* ScVNO (space group P4/mmm), on the lattice of LuVNO: HSE06 computed VBM–CBM gap 1.7 eV
* Fe2GaSi (space group P4/mmm, No. 123): PBEsol (remark: doubtful) C12 168.1 GPa, C13 168.1 GPa
* GaMn4N2Zn (space group P-6m2, No. 187): LDA net magnetic moment μ 1.1 μB per atom
* Li3NaO4Pt (space group P1, No. 1), Cm chemical order, 38% hetero-pairs: PBEsol E − E(Cm order, 58% unlike pairs) 80.91 meV atom⁻¹